DFT results

* NaLaHf$_2$O$_6$ (space group P4/mmm): DFT (r2SCAN) (remark: doubtful) directionally averaged hole effective mass (harmonic mean) 1.671 mₑ
* PbGeSi$_4$N$_8$ (space group Pm): DFT-PBEsol directionally averaged hole effective mass (harmonic mean) 1.587 mₑ